Computed values

At the r²SCAN, Reuss's bound at 300 K level, ceria (CeO2) in Fm-3m shows a Reuss bulk modulus KR at room temperature (r2SCAN) of 182.9 GPa. In the lab, CeO2 (Fm-3m) shows a bulk modulus of 230 GPa (cerianite, powder, isothermal, K' assumed 4, diamond anvil cell XRD).